Computed values

formula  system  functional  remark  vertical level above valence band of GaN (charge +1 to 0) [eV]  relaxation energy after the vertical transition (charge +1 to 0) [eV]  mass-weighted displacement ΔQ between the charge states (+1/0) [amu^½ Å]
an O vacancy near the interface of SiO2 on the polar faces of GaN  4.1 Å into the amorphous SiO2 from interface 2, the N face, (000-1), of GaN against SiO2, at a site bonded to 2 Si  HSE06  one site in one model; a metastable level; this method missed its lab check  2.74  1.93  2.3